First-principles data

crystal & symmetry & case & method & remark & ΔE_sub [eV] \\
\hline
rock-salt ScS & Fm-3m & Ge(Sc), 1-in-16 replacement & LDA & doubtful: it includes the strain energy of another functional's geometry & 4.28 \\